[DFT-HSE06] GeIn2MgN4 (I-42m, no. 121), ε_biax = -1.5% in the (100) plane: c lattice constant = 9.125 Å, density = 5.960 g/cm^3, mean nearest-neighbor separation = 1.964 Å, d_min(Ge–first shell) = 1.868 Å, longest Ge bond length in the first coordination shell = 1.868 Å, strain perpendicular to the (100) plane = 1.636 %
[DFT-HSE06] AlCu4Y (F-43m, no. 216) (remark: doubtful: it includes the strain energy of another functional's geometry): heat of formation = -0.30 eV atom⁻¹
[DFT-r2SCAN] 2H-SiC (P63mc), +4.5% shear strain between [1-100] and [0001]: mean nearest-neighbor separation = 1.872 Å, d_min(C–first shell) = 1.869 Å, longest C bond length in the first coordination shell = 1.899 Å
[DFT-r2SCAN] BiGa2Sb (P-4m2, no. 115), with the lattice vectors of In2SbBi: mean nearest-neighbor separation = 2.870 Å, average of the 4 shortest interatomic distances from the Ga site = 2.883 Å
[DFT-PBEsol] Hg4SeSPo2 (I-4): volume = 32.0 Å³ per atom
[DFT-PBEsol] RuCuAl6 (Fm-3m): bulk modulus = 128 GPa
[DFT-r2SCAN] Ti2ReB2 (P4/mbm): heat of formation = -0.91 eV atom⁻¹
[DFT-PBEsol] ordered MnAl0.5In1.5 (Fmmm, no. 69): N(E) within ~0.4 eV of E_F = 0.638 states/eV per atom, degree of spin polarisation around E_F = -20.21 %, G_Hill = 54.65 GPa, Hill-averaged Young's modulus = 135.1 GPa, highest zone-center phonon frequency of the computed cell = 303.0 cm⁻¹, largest single-site spin moment (m_max) = 2.167 μB